r2SCAN+rVV10 run on CuAsSe2 [Cm] finished: real dielectric function ε1(633 nm) = 13, imaginary permittivity ε″ at 633 nm = 7.7
HSE06 run on tetragonal Sc5Te4 [I4/m] finished: max abs(m) in Sc atomic spheres = 0.68 Bohr magnetons
r2SCAN shifted to the HSE06 gap run on monoclinic Ca3Na2NpO6 [C2/m] finished: static refractive index n(0) = 1.81, optical dielectric constant = 3.29, optical constant n at 589 nm = 1.84, double refraction at long wavelengths = 0.044, birefringence at 589 nm = 0.049, Abbe number = 41
r2SCAN+rVV10 run on monoclinic Ga2STe2 [Cc] finished: minimum gallium–sulfur bond distance d_min = 2.34 Å, minimum gallium–tellurium bond distance d_min = 2.54 Å
r2SCAN+U run on tetragonal NiO6SnTa [P42nm] finished: mean local plus induced spin moment per Ni atom = 1 Bohr magnetons
r2SCAN run on tetragonal Ba4CaO15Zr5 [P4/m] finished: formation energy relative to the convex hull = 40 meV per atom, cohesive energy = 6.81 eV/atom, volumetric mass density = 5.82 g/cm³
r2SCAN+U run on trigonal CrF6KMn [P-31c] finished: formation energy relative to the convex hull = 10 meV per atom, volumetric mass density = 3.03 g/cm³ [experiment: CrF6KMn (tetragonal): density 3.377 g/cm³ (X-ray density)]
r2SCAN+rVV10 run on Li2SnBr4 [C2/m] finished: principal component of the electric field gradient at the lithium site = 0.072 ×10²¹ V/m², electric field gradient asymmetry η at the lithium nucleus = 0.64, Li quadrupolar coupling constant CQ (absolute value) = 0.070 MHz, highest zero-field quadrupole resonance frequency of the Li nuclei = 0.037 MHz, principal component of the electric field gradient at the tin site = 2.50 ×10²¹ V/m², electric field gradient asymmetry η at the tin nucleus = 0.09